DFT results

In4Ag4TeSe7 [P1] by GGA-PBEsol -> computed band gap 0.00 eV
ZnBa2SeO6 [Fm-3m] by r2SCAN meta-GGA (remark: doubtful: the gap is so narrow that the bands may be crossed or inverted) -> computed band gap 0.08 eV
V2PdAgS4 [P-3m1], (11-20) surface, 6.2 Å film by HSE06 hybrid DFT -> computed band gap 0.00 eV
ZnGeO3 [Pnma] by DFT-LDA -> computed band gap 2.11 eV
Al2InNAs2, (11-20)-oriented film, about 8 Å thick (on the ordered crystal's own axes) by HISS (remark: doubtful: the k-points may have missed a band edge, or a crossing of bands) -> computed band gap 2.01 eV
(0 1 0)-oriented Mo6W3Nb surface [P21/m], 8.9 Å film by HSE12s -> computed band gap 0.00 eV
(1 1 0)-oriented AlCu2Ta surface [P4mm], 9.9 Å film by HISS -> computed band gap 0.00 eV
Ba2CaTcO6 [I4/m] by MS1 -> computed band gap 0.00 eV
(10-10)-oriented ZnAg6Ca2 surface [P-3m1], 10.1 Å film by PBEsol+D3 -> computed band gap 0.00 eV
CaTiF6 (calcium hexafluorotitanate), (001)-oriented film, about 8 Å thick, with H for the outermost F by r2SCAN meta-GGA -> computed band gap 3.08 eV
(1 0 0)-oriented Rh3MnSc2 surface [Cmmm], 8.7 Å film by HSEsol -> computed band gap 0.00 eV
Cu5Pd6Ge, (010)-oriented film, about 13 Å thick (on the ordered crystal's own axes) by HSE06 hybrid DFT -> computed band gap 0.00 eV
LiBC (lithium borocarbide) [P63/mmc], (11-20)-oriented surface, 8.2 Å film by HSE06@PBE -> computed band gap 1.77 eV
ordered In0.2Ga0.8As [Cm] by HSE06 hybrid DFT -> computed band gap 0.98 eV [lab value: In0.2Ga0.8As (alloy, F-43m): band gap = 1.13 eV (film, 300 K, direct; epitaxial single crystal on (100) GaAs, n = 1e17-1e18 cm-3, electroreflectance)]
PbClI [P3m1] by vdW-DF-cx -> computed band gap 2.64 eV
SrRhBi [P21/m] by HSE06 hybrid DFT (remark: doubtful) -> computed band gap 0.23 eV
Ti2Mo2Ru [I4/mmm], (110) surface, 8.7 Å film by HSE06 hybrid DFT -> computed band gap 0.00 eV
InAuAs2 [C2/m], (010) surface, 3.7 Å film by HSE06 hybrid DFT -> computed band gap 0.59 eV
(0 0 1)-oriented HgK2Te2 surface [C2/m], 8.4 Å film by HSE06 hybrid DFT -> computed band gap 2.64 eV
(1 0 0)-oriented Zn3Cd2SSe4 surface [C2], 13.7 Å film by r2SCAN+D4 -> computed band gap 1.27 eV
Ca6PdBi2 [P-62m], (10-10) surface, 14.5 Å film by GGA-PBEsol -> computed band gap 0.00 eV
(1 1 0)-oriented GaZnIrTi surface [F-43m], 8.6 Å film by HSE06 hybrid DFT -> computed band gap 0.00 eV
(1 0 0)-oriented TiLaSb2 surface [P4/nmm], 12.7 Å film by HSE06 hybrid DFT -> computed band gap 0.00 eV
Li2O [P42/mnm] by HSE06 hybrid DFT -> computed band gap 5.21 eV [lab value: Li2O (Fm-3m): band gap = 8.0 eV (single crystal)]